First-principles data

TiMo3Si2C6 [P3m1] was studied in optB88-vdW, where its DOS near EF (about ±0.4 eV) equals 0.439 states/eV per atom.